Simulation summary

optB88-vdW run on cubic barium difluoride (#225) finished: computed band gap = 6.54 eV; vs expt.: band gap 10.5 eV